DFT results

Cr5GeV6 (No. 71); r2SCAN; mean Bader basin volume (V): 11.3 Å³; mean Bader basin volume (Cr): 13.7 Å³; mean Bader basin volume (Ge): 17.9 Å³
In4Mg5Zn2 (No. 55); r2SCAN; mean Bader basin volume (Mg): 7.5 Å³; mean Bader basin volume (Zn): 28.3 Å³; mean Bader basin volume (In): 34.6 Å³
C3H5N9 (No. 2); r2SCAN+rVV10; mean Bader basin volume (C): 6.1 Å³; mean Bader basin volume (H): 3.8 Å³; mean Bader basin volume (N): 13.5 Å³
Au3Ba2Ga4Mg (No. 115); r2SCAN; mean Bader basin volume (Ba): 26.1 Å³; mean Bader basin volume (Mg): 8.2 Å³; mean Bader basin volume (Au): 28.9 Å³; mean Bader basin volume (Ga): 21.4 Å³
LaScSn (P4/nmm); r2SCAN; mean Bader basin volume (La): 28.2 Å³; mean Bader basin volume (Sc): 15.8 Å³; mean Bader basin volume (Sn): 45.0 Å³
AtTe4V (No. 2); r2SCAN+rVV10; mean Bader basin volume (V): 11.0 Å³; mean Bader basin volume (Te): 35.6 Å³; mean Bader basin volume (At): 46.4 Å³
Sr4SiAs4 (P42/nmc); r2SCAN+rVV10; mean Bader basin volume (Sr): 20.5 Å³; mean Bader basin volume (Si): 13.3 Å³; mean Bader basin volume (As): 40.4 Å³
Bi5Sn2Sr4 (No. 10); r2SCAN+rVV10; mean Bader basin volume (Sr): 21.6 Å³; mean Bader basin volume (Sn): 37.9 Å³; mean Bader basin volume (Bi): 43.1 Å³
C15H12FN3O2 (No. 2); r2SCAN+rVV10; mean Bader basin volume (C): 9.3 Å³; mean Bader basin volume (H): 5.8 Å³; mean Bader basin volume (O): 15.9 Å³; mean Bader basin volume (N): 17.3 Å³; mean Bader basin volume (F): 15.6 Å³
In3Ti4Zr (No. 123); r2SCAN; mean Bader basin volume (Zr): 19.4 Å³; mean Bader basin volume (Ti): 15.2 Å³; mean Bader basin volume (In): 25.6 Å³
Al3SrZn (No. 119); r2SCAN; mean Bader basin volume (Sr): 19.5 Å³; mean Bader basin volume (Zn): 22.7 Å³; mean Bader basin volume (Al): 21.7 Å³
Ir3K2O9 (No. 197); r2SCAN; mean Bader basin volume (K): 19.1 Å³; mean Bader basin volume (Ir): 11.0 Å³; mean Bader basin volume (O): 13.4 Å³
BiSc5 (No. 65); r2SCAN; mean Bader basin volume (Sc): 19.8 Å³; mean Bader basin volume (Bi): 41.9 Å³
P4Sc5Se (No. 87); r2SCAN; mean Bader basin volume (Sc): 10.6 Å³; mean Bader basin volume (P): 27.5 Å³; mean Bader basin volume (Se): 27.6 Å³
Au8CrGa2 (No. 12); r2SCAN; mean Bader basin volume (Cr): 11.2 Å³; mean Bader basin volume (Au): 19.3 Å³; mean Bader basin volume (Ga): 12.5 Å³
AlPb2S5Sn (No. 36); r2SCAN; mean Bader basin volume (Pb): 24.2 Å³; mean Bader basin volume (Al): 5.2 Å³; mean Bader basin volume (Sn): 17.9 Å³; mean Bader basin volume (S): 28.3 Å³